{"compound": "SiF adsorbed on Mo(110) already carrying 14.3 Si adatoms per square nanometre", "system": "simulation cell of 1.12 nm² in the surface plane", "method": "rev-vdW-DF2", "remark": "this method missed its lab check on clean surfaces", "formation energy (against HF(g), SiH4(g) and H2(g)) [eV]": -1.42, "change in adsorption energy from the clean surface (positive if weaker) [eV]": 1.24}
{"compound": "substitutional nitrogen impurity (N_O) in amorphous InGaZnO4", "system": "in place of an O atom that had three In neighbors at 2.05, 2.06 and 2.12 Å, Fermi level at the bottom of the conduction band, with 1/2 N2 and 1/2 O2 as references", "method": "HSE06 (relaxed in HSE06)", "remark": "a learned potential made the glass; not checked against measurements, and a related check on crystals missed; one site in one model; includes a lasting rearrangement of the glass", "formation energy (charge +1) [eV]": 5.81}